Compound & Symmetry & Case & Method & Remark & Result \\
\hline
galena (lead sulfide) & Fm$\bar{3}$m & point defect Gd$_\text{Pb}$ & HSE06 & a further charge may be stable; this method missed its lab check & highest thermodynamically stable charge state 1 e; lowest thermodynamically stable charge state 0.00 e \\
zinc-blende CdTe & F-43m & Ni on Cd's site & r2SCAN+rVV10 with HSE06 band edges & a further charge may be stable; this method missed its lab check & highest thermodynamically stable charge state 0.00 e; lowest thermodynamically stable charge state -1 e \\
YAG (YAG) & Ia$\bar{3}$d & point defect Cl$_\text{i}$ & DD-RSH-CAM & a lower state may be missing; a further charge may be stable; the carriers may be the host's own; a charge may not be stable; this method missed its lab check & highest thermodynamically stable charge state 5 e \\
zincblende aluminum phosphide & F$\bar{4}$3m & point defect Rh$_\text{Al}$ & r2SCAN with HSE06 band edges & - & highest thermodynamically stable charge state 2 e; lowest thermodynamically stable charge state -1 e \\
alpha-quartz germanium dioxide & - & point defect Ni$_\text{i}$ & r2SCAN with HSE06 band edges & a lower state may be missing; a charge may not be stable; the carriers may be the host's own & highest thermodynamically stable charge state 3 e \\
bixbyite scandium oxide & - & point defect Ni$_\text{Sc}$, site 8a, first coordination shell 6 × O, average site–O distance 2.12 Å & DD-RSH-CAM & the carriers may be the host's own; a charge may not be stable; a further charge may be stable; this method missed its lab check & highest thermodynamically stable charge state 2 e \\
ordered inverse spinel zinc orthostannate & P4$_{1}$22 & point defect Be$_\text{Zn}$, site 4a, first coordination shell 6 × O, average site–O distance 2.13 Å & HSE06 & the carriers may be the host's own; a charge may not be stable & highest thermodynamically stable charge state 2 e \\
cadmoselite (cadmium selenide) & - & point defect I$_\text{Se}$ & HSE06 & this method missed its lab check & highest thermodynamically stable charge state 1 e; lowest thermodynamically stable charge state 0.00 e \\
ordered In$_{0.5}$Al$_{0.5}$P & P$\bar{4}$m2 & point defect Ir$_\text{In}$ & DD-RSH-CAM & a charge may not be stable & highest thermodynamically stable charge state 2 e \\
magnesium aluminate spinel & - & point defect Sr$_\text{Al}$ & r2SCAN with HSE06 band edges & a further charge may be stable; this method missed its lab check & highest thermodynamically stable charge state 0.00 e; lowest thermodynamically stable charge state -1 e \\
ordered Ga$_{0.75}$Al$_{0.25}$P & P$\bar{4}$3m & point defect N$_\text{i}$, alloy with ordered site occupancies & HSE06 & a lower state may be missing; a charge may not be stable; this method missed its lab check & highest thermodynamically stable charge state 2 e \\
MgZn3Se4 & P-43m & I on Se's site, an ordered alloy & r2SCAN with HSE06 band edges & this method missed its lab check & highest thermodynamically stable charge state 1 e; lowest thermodynamically stable charge state 0.00 e \\
zinc-blende ZnSe & F-43m & interstitial Mn & HSE06 & a lower state may be missing; a further charge may be stable; this method missed its lab check & highest thermodynamically stable charge state 2 e; lowest thermodynamically stable charge state 0.00 e \\
HfSiO$_{4}$ (hafnium silicate) & I4$_{1}$/amd & point defect Ni$_\text{Si}$ & HSE06 & a charge may not be stable; the carriers may be the host's own; this method missed its lab check & highest thermodynamically stable charge state 2 e \\
ordered Ga$_{0.875}$Al$_{0.125}$As & F$\bar{4}$3m & point defect Sr$_\text{Al}$, alloy with ordered site occupancies & r2SCAN with HSE06 band edges & this method missed its lab check & highest thermodynamically stable charge state 0.00 e; lowest thermodynamically stable charge state -1 e \\
ordered In$_{0.25}$Al$_{0.75}$P & P$\bar{4}$3m & point defect Cu$_\text{i}$, alloy with ordered site occupancies & DD-RSH-CAM & a lower state may be missing; this method missed its lab check & highest thermodynamically stable charge state 1 e; lowest thermodynamically stable charge state 0.00 e \\
ordered ZnSe$_{0.25}$S$_{0.75}$ & P$\bar{4}$3m & point defect Li$_\text{Zn}$, alloy with ordered site occupancies & DD-RSH-CAM & a lower state may be missing; a further charge may be stable; this method missed its lab check & highest thermodynamically stable charge state 1 e; lowest thermodynamically stable charge state -1 e \\
ordered In$_{0.75}$Al$_{0.25}$As & P$\bar{4}$3m & point defect Se$_\text{As}$, alloy with ordered site occupancies & r2SCAN+rVV10 with HSE06 band edges & this method missed its lab check & highest thermodynamically stable charge state 1 e; lowest thermodynamically stable charge state 0.00 e \\
Dy$_{2}$O$_{3}$ (dysprosium oxide) & Ia$\bar{3}$ & point defect Cr$_\text{i}$ & HSE06 & a lower state may be missing; a further charge may be stable; this method missed its lab check & highest thermodynamically stable charge state 4 e; lowest thermodynamically stable charge state 0.00 e \\
α-tellurium dioxide & P4$_{1}$2$_{1}$2 & point defect K$_\text{Te}$ & r2SCAN with HSE06 band edges & - & highest thermodynamically stable charge state 1 e; lowest thermodynamically stable charge state -3 e \\
ordered GeSe$_{0.75}$S$_{0.25}$ & P$\bar{1}$ & point defect I$_\text{Se}$, alloy with ordered site occupancy, 2i crystallographic site with 3 adjacent germanium atoms, 2.57 Å away on average & r2SCAN+rVV10 with HSE06 band edges & this method missed its lab check & highest thermodynamically stable charge state 1 e; lowest thermodynamically stable charge state -1 e \\
rhombohedral bismuth telluride & - & substitutional vanadium on the Bi site & r2SCAN+rVV10 with HSE06 band edges & this method missed its lab check & highest thermodynamically stable charge state 0.00 e; lowest thermodynamically stable charge state -1 e \\
ordered In$_{0.25}$Al$_{0.75}$As & P$\bar{4}$3m & point defect W$_\text{i}$, alloy with ordered site occupancies & r2SCAN with HSE06 band edges & a lower state may be missing; a charge may not be stable & highest thermodynamically stable charge state 3 e \\
ordered Ga$_{0.25}$Al$_{0.75}$P & P$\bar{4}$3m & point defect Pt$_\text{i}$, alloy with ordered site occupancies & DD-RSH-CAM & a lower state may be missing; a charge may not be stable; this method missed its lab check & highest thermodynamically stable charge state 2 e \\
ordered Ga$_{0.125}$Al$_{0.875}$N & Cm & point defect Gd$_\text{Al}$, ordered alloy, Wyckoff position 2a, coordinated by 4 N at an average distance of 1.90 Å & HSE06 & - & highest thermodynamically stable charge state 1 e; lowest thermodynamically stable charge state 0.00 e \\
diamond cubic Si & Fd-3m & Fe on Si's site & DD-RSH-CAM & this method missed its lab check & highest thermodynamically stable charge state 1 e \\
Si$_{2}$CN$_{4}$ (silicon carbodiimide nitride) & Aea2 & point defect Bi$_\text{Si}$ & HSE06 & a further charge may be stable; the carriers may be the host's own; a charge may not be stable; this method missed its lab check & highest thermodynamically stable charge state 1 e \\
rock-salt PbSe & Fm-3m & Sb on Se's site & HSE06 & this method missed its lab check & highest thermodynamically stable charge state 0.00 e; lowest thermodynamically stable charge state -1 e \\
h-boron nitride & - & point defect Li$_\text{B}$ & HSE06 & a further charge may be stable & highest thermodynamically stable charge state 1 e \\
ZnInGaO$_{4}$ (indium gallium zinc oxide) & R3m & point defect Au$_\text{i}$ & DD-RSH-CAM & a further charge may be stable; a lower state may be missing; the guest may have taken a host atom's site; this method missed its lab check & highest thermodynamically stable charge state 3 e \\
ordered AlSb$_{0.125}$As$_{0.875}$ & F$\bar{4}$3m & point defect Fe$_\text{Al}$, ordered-alloy host, Wyckoff position 16e, coordinated by 3 As and 1 Sb (mean bond length 2.49 Å) & r2SCAN with HSE06 band edges & a further charge may be stable; this method missed its lab check & highest thermodynamically stable charge state 0.00 e; lowest thermodynamically stable charge state -1 e \\
ordered Hf$_{0.5}$Zr$_{0.5}$O$_{2}$ & P$\bar{1}$ & point defect Mn$_\text{Zr}$, alloy with ordered site occupancies & r2SCAN with HSE06 band edges & a further charge may be stable; this method missed its lab check & highest thermodynamically stable charge state 1 e; lowest thermodynamically stable charge state -2 e \\